We ran ωB97M-V//ωB97X-D3(BJ) on gaseous Ge(NCO)4 (name: tetrakis(isocyanato)germane) and found that its Ge 4s share of the extra electron's orbital in the relaxed anion is 29 %, its Ge 4p share of the extra electron's orbital in the relaxed anion is 25 %, its N 2p share of the extra electron's orbital in the relaxed anion is 19 %, its O 2p share of the extra electron's orbital in the relaxed anion is 11 %, its C 2p share of the extra electron's orbital in the relaxed anion is 8 % and its N 2s share of the extra electron's orbital in the relaxed anion is 6 %.

When gaseous GeF3(OH) (name: trifluoro(hydroxy)germane) is calculated with ωB97M-V//ωB97X-D3(BJ), the Ge 4s share of the extra electron's orbital in the relaxed anion is 35 %, the F 2p share of the extra electron's orbital in the relaxed anion is 28 %, the Ge 4p share of the extra electron's orbital in the relaxed anion is 22 %, the O 2p share of the extra electron's orbital in the relaxed anion is 7 %, the share of the extra electron's orbital in the relaxed anion that lies outside the free atoms' occupied shells is 6 % and the root-mean-square radius of the extra electron's orbital in the relaxed anion is 1.7 Å.